Computed values

| formula | system | functional | remark | result |
|---|---|---|---|---|
| gaseous AsClBr2 | name: dibromochloroarsine | CCSD(T)//ωB97X-D3(BJ) | - | vertical ionization potential 10.25 eV |
| gaseous AsO2Br | name: bromodioxoarsenic | r²SCAN-D4//ωB97X-D3(BJ) | not checked against measurements | vertical ionization potential 11.28 eV; ionization energy (adiabatic) 11.11 eV; vertical electron affinity 1.57 eV; adiabatic electron affinity 3.12 eV; vertical detachment energy (VDE) of the anion 3.95 eV |
| gaseous MgCl(OtBu) | name: (tert-butoxo)chloromagnesium | r²SCAN-D4//ωB97X-D3(BJ) | not checked against measurements | vertical ionization potential 9.12 eV; ionization energy (adiabatic) 8.72 eV; vertical electron affinity 0.33 eV; adiabatic electron affinity 0.89 eV; vertical detachment energy (VDE) of the anion 1.74 eV |
| gaseous InMe2(CF3) | name: dimethyl(trifluoromethyl)indium | PBE0-D3(BJ)//ωB97X-D3(BJ) | not checked against measurements | vertical ionization potential 9.54 eV; ionization energy (adiabatic) 8.26 eV; vertical electron affinity 0.19 eV; adiabatic electron affinity 0.91 eV; vertical detachment energy (VDE) of the anion 1.78 eV |
| gaseous ZrEt | name: ethylzirconium | r²SCAN-D4//ωB97X-D3(BJ) | not checked against measurements; a ground state's spin is unsure | vertical ionization potential 6.01 eV; IP_ad (cation rearranges during geometry optimization) 5.71 eV; vertical electron affinity 0.62 eV; adiabatic electron affinity 0.69 eV |
| gaseous ZnBr | name: zinc monobromide | CCSD(T)//ωB97X-D3(BJ) | not checked against measurements | vertical ionization potential 8.73 eV; ionization energy (adiabatic) 8.64 eV; vertical electron affinity 1.99 eV; adiabatic electron affinity 2.24 eV; vertical detachment energy (VDE) of the anion 2.70 eV |
| gaseous Ag(CO) | name: carbonylsilver | CCSD(T)//ωB97X-D3(BJ) | not checked against measurements | vertical ionization potential 7.03 eV; ionization energy (adiabatic) 6.49 eV; vertical electron affinity 1.13 eV; AEA to a weakly bound anionic complex of fragments 1.33 eV; vertical electron detachment energy of the weakly bound anionic fragment complex 1.32 eV |
| gaseous Hf(NMe2)2(OEt) | name: bis(dimethylamido)(ethoxo)hafnium | PBE0-D3(BJ)//ωB97X-D3(BJ) | not checked against measurements | vertical ionization potential 5.68 eV; ionization energy (adiabatic) 5.42 eV; vertical electron affinity 0.07 eV; adiabatic electron affinity 0.12 eV; vertical detachment energy (VDE) of the anion 0.29 eV |
| gaseous AlMe(iBu) | name: isobutyl(methyl)aluminium | CCSD(T)//ωB97X-D3(BJ) | not checked against measurements | vertical ionization potential 6.76 eV; vertical electron affinity 0.70 eV; adiabatic electron affinity 1.08 eV; vertical detachment energy (VDE) of the anion 1.30 eV |
| gaseous NbF3 | name: niobium trifluoride | r²SCAN-D4//ωB97X-D3(BJ) | not checked against measurements; a ground state's spin is unsure | vertical ionization potential 8.57 eV; ionization energy (adiabatic) 8.19 eV; vertical electron affinity 0.85 eV; adiabatic electron affinity 0.91 eV; vertical detachment energy (VDE) of the anion 0.98 eV |
| gaseous TaCl4(dmae) | name: tetrachloro(2-dimethylaminoethoxo)tantalum | B2GP-PLYP-D3(BJ)//ωB97X-D3(BJ) | not checked against measurements | vertical ionization potential 10.18 eV; ionization energy (adiabatic) 9.30 eV; vertical electron affinity 1.42 eV; adiabatic electron affinity 1.76 eV; vertical detachment energy (VDE) of the anion 2.01 eV |
| gaseous TiO(OH) | name: hydroxooxotitanium | PBE0-D3(BJ)//ωB97X-D3(BJ) | not checked against measurements | vertical ionization potential 7.86 eV; ionization energy (adiabatic) 7.15 eV; vertical electron affinity 1.06 eV |
| gaseous SeHI | name: hydridoiodoselenium | r²SCAN-D4//ωB97X-D3(BJ) | not checked against measurements | vertical ionization potential 8.76 eV; ionization energy (adiabatic) 8.77 eV; adiabatic electron affinity 2.07 eV |
| gaseous Sn(OMe)2 | name: dimethoxotin | B2GP-PLYP-D3(BJ)//ωB97X-D3(BJ) | not checked against measurements | vertical ionization potential 9.48 eV; IP_ad (cation rearranges during geometry optimization) 8.35 eV; vertical electron affinity 0.29 eV; adiabatic electron affinity 0.61 eV; vertical detachment energy (VDE) of the anion 0.99 eV |
| gaseous Mo(MeCp) | name: (methylcyclopentadienyl)molybdenum | B2GP-PLYP-D3(BJ)//ωB97X-D3(BJ) | - | vertical ionization potential 5.92 eV |
| gaseous disilazane | - | r²SCAN-D4//ωB97X-D3(BJ) | this method's mean absolute error is over its lab check's limit | vertical ionization potential 9.36 eV |
| gaseous IrBr2 | name: iridium dibromide | B2GP-PLYP-D3(BJ)//ωB97X-D3(BJ) | not checked against measurements | vertical ionization potential 9.51 eV; vertical electron affinity 3.05 eV; adiabatic electron affinity 3.16 eV; vertical detachment energy (VDE) of the anion 3.29 eV |
| gaseous InCl(NH2) | name: amidochloroindium | PBE0-D3(BJ)//ωB97X-D3(BJ) | not checked against measurements | vertical ionization potential 8.49 eV; ionization energy (adiabatic) 7.44 eV; vertical electron affinity 1.95 eV; adiabatic electron affinity 2.45 eV; vertical detachment energy (VDE) of the anion 2.84 eV |
| gaseous IrO2F | name: fluorodioxoiridium | CCSD(T)//ωB97X-D3(BJ) | not checked against measurements | vertical ionization potential 11.02 eV; vertical electron affinity 2.02 eV; adiabatic electron affinity 2.48 eV; vertical detachment energy (VDE) of the anion 2.96 eV |
| gaseous InI3 | name: indium triiodide | CCSD(T)//ωB97X-D3(BJ) | not checked against measurements | vertical ionization potential 9.61 eV; ionization energy (adiabatic) 9.26 eV; adiabatic electron affinity 2.41 eV |
| gaseous Mn(MeCp)(CO)3 | name: tricarbonyl(methylcyclopentadienyl)manganese | B2GP-PLYP-D3(BJ)//ωB97X-D3(BJ) | not checked against measurements; the double hybrid and the other functionals disagree | vertical ionization potential 8.64 eV |
| gaseous Ir(allyl)(CO)2 | name: (allyl)dicarbonyliridium | r²SCAN-D4//ωB97X-D3(BJ) | not checked against measurements | vertical ionization potential 8.22 eV; ionization energy (adiabatic) 8.17 eV; vertical electron affinity 0.45 eV; adiabatic electron affinity 0.80 eV; vertical detachment energy (VDE) of the anion 0.98 eV |
| gaseous SbH2(tBu) | name: (tert-butyl)dihydridoantimony | r²SCAN-D4//ωB97X-D3(BJ) | not checked against measurements | vertical ionization potential 8.50 eV; ionization energy (adiabatic) 8.05 eV |
| gaseous MoO2Cl(OEt) | name: chloro(ethoxo)dioxomolybdenum | r²SCAN-D4//ωB97X-D3(BJ) | not checked against measurements | vertical ionization potential 10.73 eV; vertical electron affinity 0.70 eV; adiabatic electron affinity 1.73 eV; vertical detachment energy (VDE) of the anion 2.35 eV |
| gaseous BMeI2 | name: diiodo(methyl)borane | CCSD(T)//ωB97X-D3(BJ) | - | vertical ionization potential 9.30 eV |
| gaseous ZnMe(SiH3) | name: methyl(silyl)zinc | r²SCAN-D4//ωB97X-D3(BJ) | not checked against measurements | vertical ionization potential 8.91 eV; ionization energy (adiabatic) 8.44 eV |
| gaseous BHF2 | name: difluoroborane | ωB97M-V//ωB97X-D3(BJ) | - | vertical ionization potential 14.21 eV |
| gaseous Sb(SiH3)2 | name: bis(silyl)antimony | B2GP-PLYP-D3(BJ)//ωB97X-D3(BJ) | not checked against measurements | vertical ionization potential 8.19 eV; ionization energy (adiabatic) 7.95 eV; vertical electron affinity 1.83 eV; adiabatic electron affinity 1.99 eV; vertical detachment energy (VDE) of the anion 2.15 eV |
| gaseous SnMe2F | name: fluorodimethyltin | PBE0-D3(BJ)//ωB97X-D3(BJ) | not checked against measurements | vertical ionization potential 8.04 eV; ionization energy (adiabatic) 7.06 eV; vertical electron affinity 1.40 eV; adiabatic electron affinity 2.02 eV; vertical detachment energy (VDE) of the anion 2.38 eV |
| gaseous Mn2(CO)10 | name: dimanganese decacarbonyl | r²SCAN-D4//ωB97X-D3(BJ) | not checked against measurements; the double hybrid and the other functionals disagree | vertical ionization potential 8.45 eV; IP_ad (cation rearranges during geometry optimization) 8.16 eV; vertical electron affinity 1.01 eV; adiabatic electron affinity 2.14 eV; vertical detachment energy (VDE) of the anion 2.47 eV |
| gaseous PF2 | name: phosphorus difluoride | r²SCAN-D4//ωB97X-D3(BJ) | not checked against measurements | vertical ionization potential 9.24 eV; ionization energy (adiabatic) 9.03 eV; vertical electron affinity 0.37 eV; adiabatic electron affinity 0.59 eV; vertical detachment energy (VDE) of the anion 0.79 eV |
| gaseous SnCl3(NCO) | name: trichloro(isocyanato)tin | PBE0-D3(BJ)//ωB97X-D3(BJ) | not checked against measurements | vertical ionization potential 11.23 eV; ionization energy (adiabatic) 10.75 eV; vertical electron affinity 1.30 eV; adiabatic electron affinity 2.57 eV; vertical detachment energy (VDE) of the anion 3.86 eV |